When Sr4GeP4 (P42/nmc) is calculated with r²SCAN+rVV10, the bulk modulus divided by modulus of rigidity is 1.65, the longitudinal speed of sound is 5.02 km/s, the shear-wave speed cs is 2.91 km/s, the Debye-averaged speed of sound is 3.23 km/s, the T_Debye is 320 K and the minimum lattice thermal conductivity is 0.67 W/mK.

When Ru6Al5P (Immm) is calculated with DFT-r2SCAN (remark: metallic, and in good metals electrons carry most of the heat), the bulk modulus divided by modulus of rigidity is 1.91, the longitudinal speed of sound is 6.90 km/s, the shear-wave speed cs is 3.83 km/s, the Debye-averaged speed of sound is 4.27 km/s, the T_Debye is 541 K and the minimum lattice thermal conductivity is 1.5 W/mK.

We ran DFT-r2SCAN on Pt₄Cu₃Sb (I4/mmm) (remark: metallic, and in good metals electrons carry most of the heat) and found that its bulk modulus divided by modulus of rigidity is 3.43, its longitudinal speed of sound is 4.25 km/s, its shear-wave speed cs is 1.95 km/s, its Debye-averaged speed of sound is 2.19 km/s, its T_Debye is 268 K and its minimum lattice thermal conductivity is 0.76 W/mK.

When Mg₁₁Ir₂ (I4̄3m) is calculated with DFT-r2SCAN (remark: metallic, and in good metals electrons carry most of the heat), the bulk modulus divided by modulus of rigidity is 1.75, the longitudinal speed of sound is 5.02 km/s, the shear-wave speed cs is 2.86 km/s, the Debye-averaged speed of sound is 3.18 km/s, the T_Debye is 354 K and the minimum lattice thermal conductivity is 0.84 W/mK.

We ran DFT-r2SCAN on Cu5(SeO3)4Cl2 (P21/c) and found that its bulk modulus divided by modulus of rigidity is 1.89, its longitudinal speed of sound is 3.85 km/s, its shear-wave speed cs is 2.14 km/s, its Debye-averaged speed of sound is 2.39 km/s, its T_Debye is 288 K and its minimum lattice thermal conductivity is 0.75 W/mK.

When MnNbS₄ (C2/m) is calculated with r²SCAN+rVV10 (remark: metallic, and in good metals electrons carry most of the heat), the bulk modulus divided by modulus of rigidity is 1.48, the longitudinal speed of sound is 4.23 km/s, the shear-wave speed cs is 2.52 km/s, the Debye-averaged speed of sound is 2.79 km/s, the T_Debye is 309 K and the minimum lattice thermal conductivity is 0.71 W/mK.

We ran r²SCAN+rVV10 on CrZr6I12 (R-3) and found that its bulk modulus divided by modulus of rigidity is 1.33, its longitudinal speed of sound is 2.82 km/s, its shear-wave speed cs is 1.72 km/s, its Debye-averaged speed of sound is 1.90 km/s, its T_Debye is 175 K and its minimum lattice thermal conductivity is 0.33 W/mK.

When Ta₃V₃B₄ (Amm2) is calculated with DFT-r2SCAN (remark: metallic, and in good metals electrons carry most of the heat), the bulk modulus divided by modulus of rigidity is 1.33, the longitudinal speed of sound is 7.07 km/s, the shear-wave speed cs is 4.33 km/s, the Debye-averaged speed of sound is 4.78 km/s, the T_Debye is 636 K and the minimum lattice thermal conductivity is 1.7 W/mK.

When ScZr₂Ir (Immm) is calculated with DFT-r2SCAN (remark: metallic, and in good metals electrons carry most of the heat), the bulk modulus divided by modulus of rigidity is 1.83, the longitudinal speed of sound is 4.60 km/s, the shear-wave speed cs is 2.59 km/s, the Debye-averaged speed of sound is 2.88 km/s, the T_Debye is 314 K and the minimum lattice thermal conductivity is 0.73 W/mK.

When C₆H₁₂FeN₈O₈ (P1̄) is calculated with r²SCAN+rVV10, the bulk modulus divided by modulus of rigidity is 2.28, the longitudinal speed of sound is 4.52 km/s, the shear-wave speed cs is 2.38 km/s, the Debye-averaged speed of sound is 2.66 km/s, the T_Debye is 376 K and the minimum lattice thermal conductivity is 1.2 W/mK.

We ran r²SCAN+U on K2MnPO3F4 (P21/c) and found that its bulk modulus divided by modulus of rigidity is 2.56, its longitudinal speed of sound is 4.18 km/s, its shear-wave speed cs is 2.12 km/s, its Debye-averaged speed of sound is 2.37 km/s, its T_Debye is 283 K and its minimum lattice thermal conductivity is 0.75 W/mK.

When Y₂Se (Cmcm) is calculated with r²SCAN+rVV10 (remark: metallic, and in good metals electrons carry most of the heat), the bulk modulus divided by modulus of rigidity is 1.62, the longitudinal speed of sound is 4.73 km/s, the shear-wave speed cs is 2.75 km/s, the Debye-averaged speed of sound is 3.05 km/s, the T_Debye is 301 K and the minimum lattice thermal conductivity is 0.62 W/mK.